Computed values

When gamma-CuTi-type AgTi (+2.4% [110] uniaxial strain, lateral dimensions fixed) is calculated with GGA-PBEsol (remark: without LO-TO splitting), the highest-frequency Γ mode without LO–TO splitting is 294 cm^-1.

When IrTa (P4/mmm, No. 123) (under uniaxial strain of +1% in the [100] direction) is calculated with DFT-LDA (remark: without LO-TO splitting), the highest-frequency Γ mode without LO–TO splitting is 185 cm^-1.

When LaCsTe2O8 (P-3m1, No. 164) is calculated with GGA-PBEsol (remark: without LO-TO splitting), the highest-frequency Γ mode without LO–TO splitting is 849 cm^-1.

We ran SevenNet-l3i5 (machine-learned potential) on La2N (P-3m1) (remark: doubtful: it relaxed to a cell whose proportions differ from the given one's by over 8%; without LO-TO splitting) and found that its highest-frequency Γ mode without LO–TO splitting is 229 cm^-1.

When Rh4Ti (I4/mmm, No. 139) (keeping the CrRh4 lattice) is calculated with GGA-PBEsol (remark: without LO-TO splitting), the highest-frequency Γ mode without LO–TO splitting is 270 cm^-1.

When CdBeO2 (I-42d, No. 122) (under 1.5 GPa) is calculated with GGA-PBEsol (remark: without LO-TO splitting), the highest-frequency Γ mode without LO–TO splitting is 707 cm^-1.

When Zn4TaZr (F-43m, No. 216) is calculated with r²SCAN (remark: without LO-TO splitting), the highest-frequency Γ mode without LO–TO splitting is 302 cm^-1.

When InNa3I2Cl4 (P-1, No. 2) ((001) in-plane biaxial strain of +1%) is calculated with GGA-PBEsol (remark: without LO-TO splitting), the highest-frequency Γ mode without LO–TO splitting is 224 cm^-1.

We ran vdW-DF3-opt2 on ReBa2KO6 (Fm-3m, No. 225) (remark: without LO-TO splitting) and found that its highest-frequency Γ mode without LO–TO splitting is 841 cm^-1.

We ran r²SCAN on Zn3CaSeTe3 (R3m, No. 160) (under 2 GPa) (remark: without LO-TO splitting) and found that its highest-frequency Γ mode without LO–TO splitting is 247 cm^-1.

When AlGa3BP5 (R3m, No. 160) (-2.25% [11-20] uniaxial strain, lateral dimensions fixed) is calculated with r²SCAN (remark: without LO-TO splitting), the highest-frequency Γ mode without LO–TO splitting is 715 cm^-1.

We ran BEEF-vdW on AuCaP (P63/mmc, No. 194) (remark: without LO-TO splitting) and found that its highest-frequency Γ mode without LO–TO splitting is 219 cm^-1.